## bixbyite In2O3 (Ia-3), nearest-neighbor Zr_In–O_i pair, charge 0, spin 1/2, on the In site with 6 O at a mean 2.19 Å, about C1 symmetry, nucleus: In with 6 O at 2.12 to 2.27 Å, 2.59 Å from the atom with the most spin
hybrid DFT (HSE06) results
remark: this charge is never the stable one; the sign means little, as η is near 1
quadrupolar coupling constant CQ of ¹¹⁵In: 157 MHz
EFG asymmetry parameter η: 0.98